DFT results

crystal  space group  functional  result
orthorhombic Cu4Zr2YSi4  Immm, no. 71  r2SCAN  (ρλ)_max (worst transport axis) 30.1 ×10⁻¹⁶ Ω m²
tetragonal CuAg5Cl8  I-4, no. 82  r²SCAN+U+rVV10  (ρλ)_max (worst transport axis) 107 ×10⁻¹⁶ Ω m²; degree of spin polarization of the current -36 %
CaAg4  I4/m  r2SCAN  (ρλ)_max (worst transport axis) 12.8 ×10⁻¹⁶ Ω m²
hexagonal Ni6ScP4  P-6m2, no. 187  r2SCAN  (ρλ)_max (worst transport axis) 20.5 ×10⁻¹⁶ Ω m²
orthorhombic ordered Mg0.25Zn0.75Ag  Pmm2, no. 25  r2SCAN  (ρλ)_max (worst transport axis) 10.9 ×10⁻¹⁶ Ω m²
Ca5Pt2  C2/c  r2SCAN  (ρλ)_max (worst transport axis) 40.0 ×10⁻¹⁶ Ω m²
CaPt3Al6  P21/m  r2SCAN  (ρλ)_max (worst transport axis) 31.0 ×10⁻¹⁶ Ω m²
orthorhombic Ag5RhCa6  Cmmm, no. 65  r2SCAN  (ρλ)_max (worst transport axis) 13.7 ×10⁻¹⁶ Ω m²
hexagonal SnIrPu  P-62m, no. 189  r2SCAN  (ρλ)_max (worst transport axis) 105 ×10⁻¹⁶ Ω m²
monoclinic InMg  Cm, no. 8  r2SCAN  (ρλ)_max (worst transport axis) 13.7 ×10⁻¹⁶ Ω m²
tetragonal BiSn4Sr3  I4/mcm, no. 140  r2SCAN  (ρλ)_max (worst transport axis) 41.1 ×10⁻¹⁶ Ω m²
orthorhombic Zr2HfN  Immm, no. 71  r2SCAN  (ρλ)_max (worst transport axis) 29.2 ×10⁻¹⁶ Ω m²
tetragonal ordered BaMg2Sn1.5Ge0.5  P-4m2, no. 115  r2SCAN  (ρλ)_max (worst transport axis) 599 ×10⁻¹⁶ Ω m²
orthorhombic Y5Ge4  Cmce, no. 64  r2SCAN  (ρλ)_max (worst transport axis) 321 ×10⁻¹⁶ Ω m²
CmRhIr  Imma  r2SCAN  (ρλ)_max (worst transport axis) 21.6 ×10⁻¹⁶ Ω m²; degree of spin polarization of the current -32 %
tetragonal PdVNb2  P4/mmm, no. 123  r2SCAN  (ρλ)_max (worst transport axis) 8.48 ×10⁻¹⁶ Ω m²